DFT results

formula, symmetry, method, result
Sc5NiCu4, P4/mmm, r²SCAN, Sc 3d PDOS per atom integrated over occupied states 2.0; occupied Sc 3d band centre relative to EF -1.95 eV; Ni 3d PDOS per atom integrated over occupied states 8.9; occupied Ni 3d band centre relative to EF -2.06 eV; Cu 3d PDOS per atom integrated over occupied states 9.7; occupied Cu 3d band centre relative to EF -3.37 eV
AgAu2Bi2, P4/mbm, r²SCAN, Ag 4d PDOS per atom integrated over occupied states 9.9; occupied Ag 4d band centre relative to EF -4.55 eV; Au 5d PDOS per atom integrated over occupied states 9.7; occupied Au 5d band centre relative to EF -4.72 eV; Bi 6s PDOS per atom integrated over occupied states 2.0; occupied Bi 6s band centre relative to EF -11.02 eV
Ba2CaNi3F12, R-3m, r²SCAN+U, Ba 5p PDOS per atom integrated over occupied states 5.9; occupied Ba 5p band center relative to the valence band maximum -10.48 eV; Ni 3d PDOS per atom integrated over occupied states 8.1; occupied Ni 3d band center relative to the valence band maximum -1.73 eV; F 2p PDOS per atom integrated over occupied states 5.8; occupied F 2p band center relative to the valence band maximum -3.08 eV
K6Si2OS6, P2_1/c, r²SCAN+rVV10, S 3p PDOS per atom integrated over occupied states 5.0; occupied S 3p band center relative to the valence band maximum -1.16 eV
Nb2Fe3Sn, P6_3/mmc, r²SCAN, Sn 5p PDOS per atom integrated over occupied states 3.2; occupied Sn 5p band centre relative to EF -3.81 eV
Ti2Al, P6_3/mmc, r²SCAN, Ti 3d PDOS per atom integrated over occupied states 2.9; occupied Ti 3d band centre relative to EF -1.20 eV; Al 3p PDOS per atom integrated over occupied states 2.6; occupied Al 3p band centre relative to EF -2.19 eV
SrAu3Zn, I4mm, r²SCAN, Au 5d PDOS per atom integrated over occupied states 9.8; occupied Au 5d band centre relative to EF -4.55 eV; Zn 3d PDOS per atom integrated over occupied states 10; occupied Zn 3d band centre relative to EF -7.63 eV
La2Ir2Au, Immm, r²SCAN, Au 5d PDOS per atom integrated over occupied states 9.6; occupied Au 5d band centre relative to EF -4.99 eV
ScPt8, I4/mmm, r²SCAN, Sc 3d PDOS per atom integrated over occupied states 1.8; occupied Sc 3d band centre relative to EF -3.14 eV; Pt 5d PDOS per atom integrated over occupied states 8.9; occupied Pt 5d band centre relative to EF -3.35 eV
Ba2BN2F, Pnma, r²SCAN, Ba 5p PDOS per atom integrated over occupied states 5.9; occupied Ba 5p band center relative to the valence band maximum -11.80 eV; B 2p PDOS per atom integrated over occupied states 1.6; occupied B 2p band center relative to the valence band maximum -2.62 eV; N 2p PDOS per atom integrated over occupied states 4.5; occupied N 2p band center relative to the valence band maximum -1.90 eV
CaY3In2, Pmma, r²SCAN, Y 4d PDOS per atom integrated over occupied states 2.0; occupied Y 4d band centre relative to EF -1.44 eV; In 5s PDOS per atom integrated over occupied states 1.2; occupied In 5s band centre relative to EF -5.64 eV; In 5p PDOS per atom integrated over occupied states 2.8; occupied In 5p band centre relative to EF -1.58 eV
CsRbVSe3, C2/m, r²SCAN+rVV10, Cs 5p PDOS per atom integrated over occupied states 6.0; occupied Cs 5p band center relative to the valence band maximum -8.57 eV; Rb 4p PDOS per atom integrated over occupied states 6.0; occupied Rb 4p band center relative to the valence band maximum -11.08 eV; V 3d PDOS per atom integrated over occupied states 3.8; occupied V 3d band center relative to the valence band maximum -2.19 eV
Tm2Sn2O7, Fd-3m, r²SCAN, Tm 5d PDOS per atom integrated over occupied states 1.1; occupied Tm 5d band center relative to the valence band maximum -2.60 eV; Sn 5s PDOS per atom integrated over occupied states 0.6; occupied Sn 5s band center relative to the valence band maximum -6.26 eV; Sn 5p PDOS per atom integrated over occupied states 0.9; occupied Sn 5p band center relative to the valence band maximum -3.73 eV
C8H20AuClN4O2, C2/c, r²SCAN+rVV10, N 2p PDOS per atom integrated over occupied states 3.6; occupied N 2p band center relative to the valence band maximum -5.11 eV; H 1s PDOS per atom integrated over occupied states 0.6; occupied H 1s band center relative to the valence band maximum -5.36 eV; Au 5d PDOS per atom integrated over occupied states 9.5; occupied Au 5d band center relative to the valence band maximum -1.83 eV
Cs(H3PO4)(H2PO4), P2_1/c, r²SCAN, Cs 5p PDOS per atom integrated over occupied states 6.0; occupied Cs 5p band center relative to the valence band maximum -5.43 eV; H 1s PDOS per atom integrated over occupied states 0.4; occupied H 1s band center relative to the valence band maximum -7.28 eV; P 3p PDOS per atom integrated over occupied states 1.1; occupied P 3p band center relative to the valence band maximum -5.13 eV
Sr2YScSe4, P2/m, r²SCAN+rVV10, Y 4d PDOS per atom integrated over occupied states 2.1; Sc 3d PDOS per atom integrated over occupied states 1.9; occupied Sc 3d band centre relative to EF -2.96 eV; Se 4p PDOS per atom integrated over occupied states 5.0; occupied Se 4p band centre relative to EF -4.67 eV
LaPt3Al2, P6/mmm, r²SCAN, Al 3p PDOS per atom integrated over occupied states 2.1; occupied Al 3p band centre relative to EF -4.06 eV
Hf3Te4, C2/m, r²SCAN+rVV10, Hf 5d PDOS per atom integrated over occupied states 3.2; occupied Hf 5d band centre relative to EF -2.86 eV; Te 5s PDOS per atom integrated over occupied states 1.7; occupied Te 5s band centre relative to EF -12.30 eV; Te 5p PDOS per atom integrated over occupied states 4.3; occupied Te 5p band centre relative to EF -3.98 eV
LaPtCuIn5, Imm2, r²SCAN, Cu 3d PDOS per atom integrated over occupied states 9.7; occupied Cu 3d band centre relative to EF -3.53 eV; In 5s PDOS per atom integrated over occupied states 1.1; occupied In 5s band centre relative to EF -6.01 eV; In 5p PDOS per atom integrated over occupied states 2.1; occupied In 5p band centre relative to EF -3.63 eV
Rb2ZrW3O12, R-3m, r²SCAN, O 2p PDOS per atom integrated over occupied states 4.9; occupied O 2p band center relative to the valence band maximum -2.18 eV
Ba4Pt2Au5, P2/m, r²SCAN, Ba 5p PDOS per atom integrated over occupied states 6.0; occupied Ba 5p band centre relative to EF -13.77 eV; Pt 5d PDOS per atom integrated over occupied states 9.4; occupied Pt 5d band centre relative to EF -2.59 eV; Au 5d PDOS per atom integrated over occupied states 9.8; occupied Au 5d band centre relative to EF -4.33 eV
Sr3Rh7Cu2, R-3m, r²SCAN, Rh 4d PDOS per atom integrated over occupied states 8.5; occupied Rh 4d band centre relative to EF -2.07 eV; Cu 3d PDOS per atom integrated over occupied states 9.7; occupied Cu 3d band centre relative to EF -2.67 eV
La3Pt7Ag2, R-3m, r²SCAN, Ag 4d PDOS per atom integrated over occupied states 9.7; occupied Ag 4d band centre relative to EF -5.16 eV
RbK2RhH6, Fm-3m, r²SCAN, H 1s PDOS per atom integrated over occupied states 1.3; occupied H 1s band center relative to the valence band maximum -1.86 eV